Simulation summary

Calculations on Ag26W7O34 (C2) with hybrid DFT (HSE06) yield a theoretical band gap of 2.32 eV.
Calculations on SrPb2 (P-3m1, #164) with r²SCAN+rVV10 yield a shear modulus μ of 17 GPa and an E of 43 GPa.
Calculations on Ba2Ta4Se3S5 (Pm, #6) with r²SCAN+rVV10 yield a mean atomic volume of 22.7 A^3/atom.
Calculations on a (01-12) slab of Sc4In2O9 (P-3c1, #165) with DFT (r2SCAN) yield an ionization potential (IP) of 5.81 eV.
Calculations on As4Te4 (P21/c, #14) with DFT (r2SCAN) yield a mean atomic volume of 32.6 A^3/atom.
With DFT (r2SCAN), we obtain for ScGaO2 (P-3m1) a formation energy of -2.55 eV atom⁻¹.
Calculations on CoPd9Tl2As2 (Cmm2, #35) with DFT (r2SCAN) yield a mean atomic volume of 16.3 A^3/atom.
Calculations on Ba5TbTe3 (P-1, #2) with DFT (r2SCAN) (remark: 4f moments left out) yield a maximum local magnetic moment of 0.23 μB, a Js of 0.01 T and a modulus of the electron spin polarization P(EF) of 15 %.